At the DD-PBE0 on HSE06 geometries level, Au_Si in alpha-quartz SiO₂ in P3₂21 (charge +1, spin 1, about C1 symmetry) shows a net spin magnetization summed over all Au sites of 0.36 electrons, a net spin magnetization summed over all O sites of 1.66 electrons and a net spin magnetization summed over all Si sites of -0.03 electrons. According to DD-PBE0 on HSE06 geometries, Au_Zn in ZnO (charge 0, spin 1/2, about Cs symmetry) has a net spin magnetization summed over all Au sites of 0.47 electrons, a net spin magnetization summed over all O sites of 0.49 electrons and a net spin magnetization summed over all Zn sites of 0.04 electrons. According to r²SCAN on HSE06 geometries, an Au_Si-Cᵢ pair in Si (charge -2, spin 1/2, about Cs symmetry) (remark: another electronic state than HSE06's) has a net spin magnetization summed over all Au sites of 0.10 electrons, a net spin magnetization summed over all C sites of 0.16 electrons and a net spin magnetization summed over all Si sites of 0.74 electrons.